First-principles data

PBE+D3(BJ) gives a substitutional Cl impurity at the S site (ClS) in Ga₂SeS (P6₃mc) (12.5% Cl-doped, under -1.5% (0001) epitaxial strain) (remark: doubtful: the moment doesn't fit the electron count, so bands are partly filled on this k-mesh) a M_tot per cell of 0.778 μ_B and a largest local magnetic moment (spin contribution) of 0.042 μ_B.
GGA-PBEsol predicts that In2NAs (P3m1) has a unit-cell edge length a of 3.860 Å, a c of 6.577 Å, a theoretical density of 6.232 g/cc, a mean nearest-neighbour (NN) spacing of 2.289 Å and a shortest nearest-neighbor distance of 2.160 Å.
GGA-PBE predicts that the (100) surface of NaSn2 (Fmmm) (4.7 Å film) has an E_vac − E_F of 3.63 eV.
PET-MAD-S 1.6 (machine-learned potential) gives a (010) slab of ZrHfSi₂ (Pmc2₁) (5.3 Å thick layer) a surface formation energy of 2.30 J m-2.
PBEsol0 gives a substitutional In impurity at the Mg site (InMg) (site 3 of 4) in Ca₂Mg₄AsBi₃ (P3m1) (8.33% In doping) (remark: doubtful: the moment doesn't fit the electron count, so bands are partly filled on this k-mesh) a calculated widest gap in the density of states around E_F of 0.624 eV, a calculated HOMO-LUMO energy gap ΔE_HL of 0.000 eV, a M_tot per cell of 0.502 μ_B and a largest local magnetic moment (spin contribution) of 0.090 μ_B.
MEAM (force field) gives a (001) slab of Pt₂Mo (Immm) (8.4 Å thick layer) a surface formation energy of 2.64 J m-2.
PBE+D3(BJ) predicts that WSSe (R3m) has a volume of 18.5 Å3/atom.
GGA-PBEsol predicts that Sc3In2GaN6 (C2/m) has a shortest nearest-neighbor distance of 2.193 Å.
vdW-DF-C09 predicts that ZrSnGe2O8 (C222) has a formation energy of -2.16 eV/atom.
GGA-PBEsol gives a (110) slab of chalcopyrite InAgSe₂ (4.3 Å thick layer) an EA of 4.02 eV.
PBE+D3 predicts that the (11-20) surface of In5Sb4Bi (R3m) (9.3 Å film) has a calculated energy band gap of 0.78 eV.
LDA predicts that a (11-20) slab of ZnSiPAs (R3m) (5.7 Å thick layer) has a mean density of states in a window of roughly ±0.2 eV centred on E_F of 0.326 states/eV per atom.
PET-MAD-S 1.6 (machine-learned potential) predicts that Mg₄RbKAs₂S₂ (C222) has a volume of 29.9 Å3/atom.
GGA-PBE gives a substitutional P impurity at the Se site (PSe) in Zn₂MgS₂Se (P3m1) (biaxially strained by +1.5% in the ordered crystal's own (0001) plane, 1 out of 4) a unit-cell edge length a of 4.040 Å, a c of 9.643 Å, an average distance from the dopant site to its 4 nearest neighbors of 2.370 Å and a volumetric strain based on volume per atom of -0.014 %.
PBE+D3(BJ) predicts that HfVSe4 (P2/m) has a formation energy of -0.96 eV/atom.
PBE0@PBE gives a (010) slab of GeSi₂N₄ (P2₁/m) (4.5 Å thick layer) a calculated smallest direct gap of 2.646 eV.